At the r2SCAN+rVV10 level, one Li atom on suspended single-layer 1H-WSe2 with a pair of neighbouring V_Se in the upper face (adatom binding site reached from the lower side) (remark: this method missed its lab check) shows an out-of-plane position relative to the sheet center plane of -3.18 angstrom.
According to r2SCAN+rVV10, Rh adatom on a free-standing GaS monolayer containing a single top-layer S vacancy (adatom binding site reached from the lower side) (remark: this method missed its lab check) has an out-of-plane position relative to the sheet center plane of -3.21 angstrom.
At the r2SCAN+rVV10 level, one Pd atom on unsupported monolayer hexagonal BN containing a Stone-Wales defect (adatom binding site reached from the lower side) (remark: this method missed its lab check; the atom heals the defect) shows an out-of-plane position relative to the sheet center plane of -2.19 angstrom.
At the r2SCAN+rVV10 level, 1H-MoSe2 monolayer, free-standing, with one top-side Se point vacancy and one Pd atom (adsorbed from above) (remark: this method missed its lab check) shows an out-of-plane position relative to the sheet center plane of 1.84 angstrom.
At the r2SCAN+rVV10 level, one Cr atom on unsupported monolayer hexagonal BN containing a Stone-Wales defect (adsorbed from above) (remark: this method missed its lab check; the atom heals the defect) shows an out-of-plane position relative to the sheet center plane of 2.36 angstrom.
At the rev-vdW-DF2 level, 1H-TaS2 monolayer, free-standing, with one top-side S point vacancy and one V atom (adatom binding site reached from the lower side) (remark: the same calculation in r2SCAN+rVV10 missed its lab check) shows an out-of-plane position relative to the sheet center plane of -2.05 angstrom.
According to r2SCAN+rVV10, Ru adatom on a free-standing 1T-HfSe2 monolayer containing a single top-layer Se vacancy (adsorbed from above) (remark: this method missed its lab check) has an out-of-plane position relative to the sheet center plane of 1.75 angstrom.
At the r2SCAN+rVV10 level, Al single atom + 21.8° 5/7 tilt GB (N-N bonds) in free-standing h-BN monolayer (adsorbed from above) (remark: this method missed its lab check) shows an out-of-plane position relative to the sheet center plane of 2.37 angstrom.
According to r2SCAN+rVV10, Mn adatom on a free-standing 1T-SnS2 monolayer containing a single top-layer S vacancy (saddle-point geometry for through-sheet diffusion) has an out-of-plane position relative to the sheet center plane of -0.52 angstrom, an electrons lost by Mn according to Bader charge analysis of 1.05 e, a Hirshfeld magnetic moment of Mn of 3.18 μ_B, a net spin moment of 3 μ_B, a nearest-neighbour Mn–S distance of 2.27 angstrom and a nearest-neighbour Mn–Sn distance of 2.62 angstrom.
According to r2SCAN+rVV10, one Bi atom on free-standing monolayer GaS with one S vacancy in the upper face (at the transition state for passing through) has an out-of-plane position relative to the sheet center plane of -0.60 angstrom, an electrons lost by Bi according to Bader charge analysis of 0.76 e, a Hirshfeld magnetic moment of Bi of 0.27 μ_B, a net spin moment of 1 μ_B, a nearest-neighbour Bi–S distance of 2.60 angstrom and a nearest-neighbour Bi–Ga distance of 2.63 angstrom.
At the r2SCAN+rVV10 level, 1H-WS2 monolayer, free-standing, with one top-side S point vacancy and one Sb atom (saddle-point geometry for through-sheet diffusion) shows an out-of-plane position relative to the sheet center plane of -0.86 angstrom, an electrons lost by Sb according to Bader charge analysis of 0.34 e, a Hirshfeld magnetic moment of Sb of 0.03 μ_B, a net spin moment of 1 μ_B, a nearest-neighbour Sb–S distance of 2.29 angstrom and a nearest-neighbour Sb–W distance of 2.57 angstrom.
According to r2SCAN+rVV10, one Sn atom on free-standing monolayer 1H-MoS2 with O in place of one S of the upper face (at the transition state for passing through) has an out-of-plane position relative to the sheet center plane of -1.16 angstrom, an electrons lost by Sn according to Bader charge analysis of 1.07 e, a Hirshfeld magnetic moment of Sn of 0.00 μ_B, a net spin moment of 0 μ_B, a nearest-neighbour Sn–S distance of 2.25 angstrom and a nearest-neighbour Sn–Mo distance of 2.52 angstrom.